Simulation summary

Mg2AuIn (P4/mmm, tetragonal) was studied in HISS+SOC, where its theoretical band gap equals 0.00 eV.

KMgCuS2 (P2/c, monoclinic) (sheared by +1.5% between the [001] and [010] axes) was studied in DFT-r2SCAN, where its theoretical band gap equals 2.78 eV.

Within DFT-HSE06, Zn2Sc6O (Fm-3m, cubic) is found to have a theoretical band gap of 0.00 eV.

Within DD-RSH-CAM, Rb2BaCd2O4 (C2/m, monoclinic) (lattice fixed to that of Cs2BaCd2O4) is found to have a theoretical band gap of 4.09 eV.